gaseous AuCl(PMe3)⁻, doublet, in loosely held pieces, anion of: chloro(trimethylphosphine)gold; ωB97X-D3(BJ) (remark: the ion is at best metastable); Au-Cl distance: 2.424 Å; Au-P distance: 4.693 Å
gaseous AuCl⁻, doublet, anion of: gold monochloride; ωB97X-D3(BJ); Au-Cl distance: 2.418 Å